The (100) face of Cs10SbAsS8Cl4 [No. 44] was studied in r²SCAN, where its surface energy equals 0.22 J/m².